First-principles data

InAlP2 (P-4m2) with C on 6.25% of the Al sites (6.8×10²⁰ cm⁻³), ordered alloy, periodic array of neutral dopants, at the undoped r2SCAN lattice, site symmetry m, no spin-orbit coupling / LAK on r²SCAN geometries (remark: not checked against measurements; another form is close in energy, and other methods may prefer it) / shift on doping of the fourth-lowest level into which the conduction band edge splits (minority spin): 0.132 eV / spectral weight of the fourth-lowest level into which the conduction band edge splits (minority spin): 29 % / shift on doping of the fifth-lowest level into which the conduction band edge splits (minority spin): 0.335 eV / spectral weight of the fifth-lowest level into which the conduction band edge splits (minority spin): 8 %